Simulation summary

AgLaSn (space group P6_3/mmc, No. 194); SevenNet-0 (machine-learned potential); volume: 27.4 Å³/atom
ordered CSi1.5Ge2.5 (space group R3m, No. 160); PBEsol; elastic constant C44: 57.72 GPa; Poisson's ratio (Hill average): 0.247; Vickers hardness (empirical estimate): 8.715 GPa; longitudinal speed of sound in a polycrystal: 6.193 km/s; transverse speed of sound in a polycrystal: 3.589 km/s; elastic Debye temperature: 457.0 K
MgLa2TiO6 (space group C2/m, No. 12); r2SCAN+D3(BJ)-ATM; formation energy: -3.61 eV/atom
Hf4AsC2S (space group P-6m2); HSE06; volume: 15.3 Å³/atom
HgGaAlS3Se (space group P1, No. 1), -1% biaxial strain in the (010) plane; LDA; calculated smallest direct gap: 1.522 eV
Rb2NaHgF6 (space group Fm-3m), on the lattice of Rb2NaZnF6; PBEsol (remark: doubtful: the average over energy may be far from the value at the Fermi level itself, and can even change the other way); density of states within about 0.2 eV of the Fermi level: 0.809 states/eV per atom
BaPb3SbSe2Br (space group Immm, No. 71); PET-OMAD-S (machine-learned potential) (remark: doubtful: the cell and its end members may not have kept one structure); energy of mixing from Ba4SbSe2Br and Pb4SbSe2Br in the I4/mmm structure: 9.725 meV/atom
MgHfIrIn (space group F-43m, No. 216); RPA@r2SCAN; formation energy: -0.48 eV/atom
Ba2Al3Si (space group P-6m2), on the lattice of Ba2Ga3Si; r2SCAN; density of states within about 0.2 eV of the Fermi level: 0.625 states/eV per atom; Drude plasma energy (mean over directions): 3.180 eV; Drude plasma energy (in the basal plane): 3.800 eV; Drude plasma energy (along c): 1.206 eV; resistivity times mean free path, ρλ (mean over directions): 21.85 10⁻¹⁶ Ω m²; resistivity times mean free path, ρλ (in the basal plane): 15.49 10⁻¹⁶ Ω m²
Pt2CuSi (space group P4/mmm, No. 123), on the lattice of Rh2CuSi; r2SCAN; calculated band gap: 0.00 eV
MoNi6Zn (space group P4/mmm, No. 123), on the lattice of MoPd6Zn; r2SCAN+rVV10 (remark: doubtful: the average over energy may be far from the value at the Fermi level itself, and can even change the other way); density of states within about 0.2 eV of the Fermi level: 0.641 states/eV per atom
ordered CdSn0.5Si0.5As2 (space group I-42m, No. 121); PBEsol; calculated band gap: 0.00 eV
V2Cr3 (space group I4/mmm, No. 139), +1% biaxial strain in the (110) plane, other dimensions held; MACE-MPA-0 (machine-learned potential); lowest optical phonon at the zone centre (negative if imaginary): 131.5 cm⁻¹
Sr4YSc7O16 (space group Pm, No. 6); r2SCAN; lattice constant a: 9.766 Å; lattice constant b: 3.215 Å; lattice constant c: 11.37 Å; density: 4.699 g/cm³; mean distance to the nearest neighbour: 2.172 Å; β of the conventional cell: 90.47 °
Sn3GeSi (space group R3m); PBEsol; formation energy: 0.08 eV/atom
SrAlZn2Si2 (space group P-3m1); LDA; volume: 18.1 Å³/atom